Simulation summary

- a single Ag adatom at an A step (with a square microfacet) of Ir(111): r²SCAN+rVV10 energy at the step's foot relative to the terrace -0.768 eV
- orthorhombic Ta3N5, Cd_Ta defect, occupying 8f with 6 N neighbours at an average 2.09 Å: G0W0 from r²SCAN + r²SCAN relaxation energies (remark: not converged with the cell's size; not checked against measurements) transition level above valence band (+3/0) 0.85 eV
- α-cristobalite SiO2(101) with 4.9 NH2 per nm², etch step (*O)2SiF2 + HF(g) + HF(g) → (*O)SiF3 + *OH + HF(g) (HF breaking the Si-O back bond, with a second HF as the proton's relay; once the site has reacted with 1 HF), cell area 1.63 nm²: HSE06-D3(BJ)//r²SCAN+rVV10 with a ωB97M-V cluster correction (remark: r2SCAN+rVV10 missed its lab check on barriers; a higher saddle may lie on the way; the surface is metastable, as it has a lower form) activation barrier (from the adsorbed state) 1.49 eV, transition-state energy (relative to the separated reactants) 0.21 eV, reverse barrier (from the adsorbed products) 0.84 eV
- m-HfO2, Si_Hf–Sn_Hf center, charge -1, spin 1/2, about C1 symmetry, nucleus: Hf with 7 O at 2.05 to 2.26 Å, 4.02 Å from the atom with the most spin: PBEsol on HSE06 geometries (remark: this charge is never the stable one) net spin on the atom (in its Voronoi cell) 0.009 electrons
- V_O–S complex near the a-Al2O3/a-InGaZn4O7 interface, at a depth of 0.1 Å in amorphous Al2O3 from interface 1: HSE06 (remark: one site in one model; the glass itself may hold the carrier; the defect moves or rebonds away from this site; its depth differs with its charge; this method missed its lab check) transition level above valence band of amorphous InGaZn4O7 (+6/+2) 0.94 eV
- cubic BAs in F-43m, Bi on B's site, net spin 0 μB at charge +2 and 1 μB at charge +1: HISS (remark: such barriers missed their lab check, and real ones can be far lower) classical capture barrier from the configuration-coordinate curves (hole capture at charge +1) 1.90 eV, Marcus capture barrier (hole capture at charge +1) 1.83 eV
- amorphous In-Ga-O with In:Ga = 1:5, O atom (neighbours Ga at 1.90 Å (which has 4 O), Ga at 1.93 Å (4 O), Ga at 1.97 Å (4 O); 1.5 Å from the defect) at an O vacancy (charge +2; the missing O was bonded to 3 Ga; nearest metals Ga at 1.4 Å, Ga at 2.2 Å, Ga at 2.4 Å, Ga at 3.4 Å and Ga at 3.5 Å): LAK with a full core hole on r²SCAN geometries (remark: such values missed their lab check; a learned potential made the glass; the structure isn't a minimum in HSE06; includes a lasting rearrangement of the glass) shift of the onset of the O K-edge absorption (relative to the same atom without the defect) 0.90 eV, shift of the centroid of the O K-edge absorption (relative to the same atom without the defect) -0.19 eV
- cubic AlAs, interstitial bromine (Br_i) diffusion, path: the lowest for long-range travel, charge +1: HSE06 (remark: not checked against measurements) lowest principal value of the saddle's elastic dipole less the ground state's orientation average (positive if it expands the crystal) -0.1 eV, middle principal value of the saddle's elastic dipole less the ground state's orientation average (positive if it expands the crystal) 0.1 eV, highest principal value of the saddle's elastic dipole less the ground state's orientation average (positive if it expands the crystal) 7.0 eV
- the reaction Si3H8* → SiH3SiH2SiH2* + H* on Ni-terminated δ-Ni2Si(100) (axes b < a < c) precovered with 2.9 PF3 per nm², 1.05 nm² cell: r²SCAN+rVV10//rev-vdW-DF2 (remark: the same calculation in rev-vdW-DF2 missed its lab check on clean surfaces' barriers; the layer rearranges into a higher form than its reference, and a lower one may exist; an adsorbate has partly split) reverse activation barrier from the separately adsorbed products 0.39 eV
- β-Si3N4, Na_i defect, defects of charge +1, no scattering by free electrons or holes, mean over crystal directions: PBEsol (partly with r²SCAN force constants) + T-matrix and Boltzmann transport (remark: the same calculation in r2SCAN missed its lab check on dopants that give free carriers; the defect's scattering is probably a little low; this method makes the pure crystal's conductivity far too high; a defect's relative effect may be much too large; rough, as an atom is too loosely held to be harmonic) threshold defect concentration (lowering the lattice thermal conductivity at 300 K by 10%) 2.8e+19 cm⁻³, threshold defect concentration (lowering the lattice thermal conductivity at 300 K by 50%) 4e+20 cm⁻³
- amorphous In-Zn-O with In:Zn = 1:5, H atom (neighbours Zn at 1.66 Å (which has 3 O), Zn at 1.67 Å (3 O); nearest O at 2.73 and 2.73 Å) at an O vacancy holding two H (charge 0; as two H on metals; the missing O was bonded to 4 Zn; nearest metals Zn at 1.9 Å, Zn at 1.9 Å, Zn at 2.3 Å, Zn at 2.4 Å and Zn at 3.1 Å): LAK on r²SCAN geometries (remark: such values missed their lab check, which had only other elements; a learned potential made the glass) quadrupole coupling C_Q of ²H 0.050 MHz, field-gradient asymmetry η 0.87
- bare GaN(10-10), C atom (in CH3; bonded to 3 H, and to Ga of the surface; one of 2 alike) of reacted AlMe3 (split into CH3Al (on Ga and N) and 2 × CH3 (on Ga)), coverage 1.01 per nm²: HSE06 ΔSCF on r²SCAN+rVV10 geometries (remark: not checked against measurements; other products may be lower) core-level C 1s binding-energy shift (relative to C bonded to 3 H and Al in gaseous AlMe3) -1.12 eV
- α-Al2O3 in R-3c, W_i defect, charge +2, spin 1, about S6 symmetry, nucleus: O with 4 Al at 1.86 to 2.00 Å, 3.3 Å from the atom with the most spin, mean of 6 alike: HSE06 principal ¹⁷O hyperfine value (smallest in size) 0.01 MHz, principal ¹⁷O hyperfine value (middle in size) 0.56 MHz, principal ¹⁷O hyperfine value (largest in size) 0.79 MHz, core-polarization part of the isotropic ¹⁷O hyperfine coupling 0.01 MHz
- monoclinic ZrO2 in P21/c, Tc on Zr's site, charge 0, spin 3/2, about C1 symmetry, nucleus: O with 1 Tc at 2.02 Å and 2 Zr at 2.12 to 2.18 Å, 2.02 Å from the atom with the most spin: HSE06 isotropic ¹⁷O hyperfine coupling a 0.25 MHz, axial ¹⁷O hyperfine coupling b (A∥ = a + 2b) 2.84 MHz, quadrupole coupling eQVzz/h of ¹⁷O -3.86 MHz, field-gradient asymmetry η 0.25, net spin on the atom (in its Voronoi cell) 0.087 electrons, net p spin on the atom (in its PAW sphere) 0.043 electrons
- amorphous In-Ga-O with In:Ga = 2:1, O atom (of a hydroxyl; neighbours In at 2.09 Å (which has 5 O), In at 2.12 Å (6 O); H at 0.981 Å; 0.98 Å from the defect) at an O vacancy holding two H (charge +2; as one H on metal and a hydroxyl; the missing O was bonded to 2 In and 2 Ga; nearest metals Ga at 1.9 Å, In at 2.2 Å, In at 2.3 Å, Ga at 3.3 Å and Ga at 3.5 Å): LAK ΔSCF on r²SCAN geometries (remark: a learned potential made the glass; without the cell's charged background, about 0.2 eV higher per unit of positive charge) core-level O 1s binding-energy shift (relative to its element's mean in the defect-free film) 1.58 eV
- CuCl2 (bulk) in C2/m, etch reaction CuCl2(s) + 2 CH3SH(g) → Cu(SCH3)2(g) + 2 HCl(g): RPBE//r²SCAN+rVV10 (remark: only r2SCAN+rVV10 has a lab check's verdict) overall reaction energy per atom removed 0.51 eV
- interstitial Ni atom in a-SiO2 with an OH:Si ratio of 1:6, +1 charge state, Fermi level at the middle of the gap, averaged over supercells using the most stable site in each: PBEsol on r²SCAN geometries (remark: not checked against measurements; the glass is a bond-switching model) solution energy (against bulk Ni) 2.62 eV, solution energy (against a free Ni atom) -2.84 eV
- amorphous In-Ga-Zn oxide (In:Ga:Zn = 1:4:1), Ga atom (with a share of the trapped electrons; neighbours O at 1.79, 1.99 and 2.15 Å; nearest metal In at 2.63 Å; 1.9 Å from the defect) at an O vacancy holding one H (charge -1; as H on metal; the missing O was bonded to 1 In and 2 Ga; nearest metals In at 1.7 Å, Ga at 1.9 Å, Ga at 1.9 Å, Ga at 3.2 Å and Ga at 3.6 Å): r2SCAN (remark: such values missed their lab check; a learned potential made the glass; metals trap two of the electrons, and in HSE06 such forms are almost never as stable as charge +1) quadrupole coupling C_Q of ⁷¹Ga -44.1 MHz, field-gradient asymmetry η 0.44
- clean Mo(110), surface Mo atom (bonded to 10 Mo, and to F and Si of the adsorbate; level with the adsorbate-free surface's top heavy atom) beside intact adsorbed SiF2, at a coverage of 0.89/nm²: r²SCAN on r²SCAN+rVV10 geometries Bader charge of Mo (ground state) 0.16 e, Bader charge of Mo (with the core hole, counting its charge) -0.28 e
- amorphous In-Ga-O with In:Ga = 1:1, In atom (with a share of the trapped electrons; neighbours O at 2.12, 2.14, 2.16, 2.18 and 2.20 Å; nearest metal Ga at 3.04 Å; 2.37 Å from the defect) at an O vacancy (charge 0; the missing O was bonded to 3 In and 1 Ga; nearest metals In at 1.7 Å, In at 2.0 Å, In at 2.4 Å, Ga at 2.4 Å and Ga at 3.4 Å): r2SCAN (remark: such values missed their lab check, which had only other elements; a learned potential made the glass) quadrupole coupling C_Q of ¹¹⁵In 268 MHz, field-gradient asymmetry η 0.20
- 4H-SiC in P6_3mc, complex formed by a vanadium dopant on a silicon site and interstitial carbon, 4H polytype, charge +2, Cs symmetry, local vibrational mode: the 2nd highest of 3 found about its light atoms, mostly of atoms other than the defect's C, in a phonon gap: RPBE at r²SCAN's lattice (remark: its lab check passed, but had no case like this; further local modes may be missing) harmonic wavenumber 715 cm-1
- fluorinated cubic bixbyite Y2O3(111) with F density 9.3 nm⁻², etch step *YF2 + HCl(g) → *YF2-Cl + H (on 1 O) (HCl splitting its H-Cl bond), site Y initially bonded to O at 2.20, 2.22, 2.28, 2.33 Å and F at 2.29, 2.38 Å, 1.94 nm² cell: RPBE//r²SCAN+rVV10 (remark: not checked against measurements; the surface has many forms, and lower ones may exist) adsorption energy before reaction (negative if bound) 0.03 eV, reaction energy (from the separated reactants to the product) -0.93 eV
- Sn(NMe2)4 adsorbed on bare Cu2O(111), adsorbed without dissociation, 0.81/nm²: RPBE-D3//r²SCAN+rVV10 (remark: not checked against measurements) adsorption energy (negative if bound) -3.84 eV
- loss of one H atom from adsorbed CH3CHO to the surface, forming CH3CO* and H*, on Al-terminated NiAl(100): r²SCAN+rVV10//rev-vdW-DF2 (remark: not checked against measurements) reaction energy (each species adsorbed separately) -0.27 eV
- rhodium (100) surface, bare before adsorption, with 20.9 × 10¹⁴ F atoms/cm² adsorbed, reaction HF(g) → F(surface) + 1/2 H2(g), 1.15 nm² supercell: rev-vdW-DF2//r²SCAN+rVV10 (remark: r2SCAN+rVV10 missed its lab check; a rebuilt layer, which a real surface needn't reach; its electronic state is in doubt; r2SCAN+rVV10's magnetism here may be an artefact) mean reaction energy (from zero up to this coverage) 0.45 eV
- wurtzite AlN in P6_3mc, Se_N defect, charge 0, spin 1/2, about Cs symmetry, nucleus: N with 4 Al at 1.85 to 1.90 Å, 3.25 Å from the atom with the most spin: HSE06 principal ¹⁴N hyperfine value (smallest in size) 29.8 MHz, principal ¹⁴N hyperfine value (middle in size) 29.9 MHz, principal ¹⁴N hyperfine value (largest in size) 36.1 MHz, core-polarization part of the isotropic ¹⁴N hyperfine coupling -1.41 MHz
- wurtzite ZnO, Rh_Zn defect, charge state 0, 3 unpaired spins, defect concentration 1e20 cm⁻³: HSE06 (partly with r²SCAN force constants) + T-matrix and Boltzmann transport (remark: the same calculation in r2SCAN missed its lab check; leaves out scattering by the defect's spin or reorientation; the longest shear waves are probably too slow) mean phonon-defect scattering rate from the mass change alone (0.5 THz) 0.0037 ns⁻¹, mean phonon-defect scattering rate from the mass change alone (1 THz) 0.060 ns⁻¹
- reaction Ru(acac)2(CO)2* → Ru(CH3C(O)CHC(CH2)O)(acac)(CO)2* + H* on Ru(10-15) precovered with 8.9 H per nm², 1.69 nm² cell, acac: acetylacetonate: r²SCAN+rVV10//rev-vdW-DF2 (remark: the same calculation in rev-vdW-DF2 missed its lab check on clean surfaces' barriers) activation barrier from the adsorbed reactant 0.54 eV
- gaseous GaH(AsH3), name: (arsine)hydridogallium: G0W0@ωB97X-D3(BJ)//ωB97X-D3(BJ) (remark: not checked against measurements) binding energy of occupied level 2 (counted from the highest, with levels of like energy grouped) 10.2 eV, binding energy of occupied level 3 (counted from the highest, with levels of like energy grouped) 13.4 eV, binding energy of occupied level 4 (counted from the highest, with levels of like energy grouped) 13.6 eV, binding energy of occupied level 5 (counted from the highest, with levels of like energy grouped) 13.7 eV, binding energy of occupied level 6 (counted from the highest, with levels of like energy grouped) 21.2 eV, binding energy of occupied level 7 (counted from the highest, with levels of like energy grouped) 25.5 eV
- TS of the protolysis MoF5(g) + HCOOH(g) → Mo(HCOO)F4(g) + HF(g), doublet pathway: ωB97X-D3(BJ) H-F distance (forming bond) 0.94 Å, H-F Mayer bond order (forming bond) 0.94
- amorphous In-Zn-O with In:Zn = 1:3, O atom (neighbours Zn at 1.91 Å (which has 4 O), Zn at 1.98 Å (4 O), Zn at 2.01 Å (4 O), Zn at 2.20 Å (4 O); 2.67 Å from the defect) at interstitial H (charge -1; as H on metal; nearest metals Zn at 1.6 Å, Zn at 2.4 Å, Zn at 2.4 Å, Zn at 2.7 Å and Zn at 3.2 Å): LAK on r²SCAN geometries (remark: such values missed their lab check; a learned potential made the glass; usually not the lowest form at this charge; includes a lasting rearrangement of the glass) quadrupole coupling C_Q of ¹⁷O -1.95 MHz, field-gradient asymmetry η 0.28
- HfN in Fm-3m, interstitial Br, Br takes a site of N and pushes that atom out, under 1 bar of Br2, if no compound forms: PBEsol on rescaled r²SCAN geometries (remark: not checked against measurements; the small cell strains the interstitial, raising its energy) log10 of the solubility in Br atoms per host atom (100 °C) -140.1, log10 of the solubility in Br atoms per host atom (400 °C) -79.7, log10 of the solubility in Br atoms per host atom (800 °C) -51.7